Calculated properties

CuCsS (Cmcm, #63), element: Cu / r2SCAN meta-GGA / r²SCAN minimum phonon wavenumber (q = 0 optical modes and cell-doubling modes) -17 cm⁻¹